Calculations on a substitutional Cu impurity at the Ti site (CuTi) in anatase titania (charge +2, spin 5/2, about Cs symmetry, nucleus: Ti with 6 O at 1.83 to 2.32 Å, 3.33 Å from the atom with the most spin) with DD-PBE0 on HSE06 geometries (remark: hardly checked against measurements for such a metal; a lower, rearranged state exists) yield a ⁴⁷Ti Fermi contact term a_iso of 1.24 MHz and a dipolar hyperfine constant T for ⁴⁷Ti (A∥ = a_iso + 2T) of 0.06 MHz.
With HSE06 hybrid DFT, we obtain for a substitutional Ti impurity at the Si site (TiSi) in beta-silicon nitride (charge -2, spin 1, about Cs symmetry, nucleus: Ti with 5 N at 1.96 to 2.67 Å, part of the defect and with the most spin) (remark: transition-metal guests' couplings missed their lab check; much of the isotropic part may be the PAW potential's error; the orbital term is left out, and may be large) a ⁴⁷Ti Fermi contact term a_iso of 30.3 MHz.
Calculations on Ti at an interstitial site (Ti_i) in monoclinic hafnia (charge -1, spin 1/2, about C1 symmetry, nucleus: Ti with 6 O at 2.05 to 2.64 Å and 3 Hf at 2.51 to 2.79 Å, part of the defect and with the most spin) with PBEsol on HSE06 geometries (remark: transition-metal guests' couplings missed their lab check; much of the isotropic part may be the PAW potential's error; the orbital term is left out, and may be large) yield a ⁴⁷Ti Fermi contact term a_iso of -8.57 MHz.